Computed values

Pt9Cu3B5 in P-62m by r²SCAN → theoretical density 15.89 g cm⁻³, energy relative to competing phases 10 meV/atom, energy of cohesion 5.76 eV atom⁻¹, electronic density of states at the Fermi level N(EF) 0.20 per eV per atom
Sr32ZrV7N32 in P1 by r²SCAN → theoretical density 4.54 g cm⁻³, energy relative to competing phases 23 meV/atom, energy of cohesion 4.57 eV atom⁻¹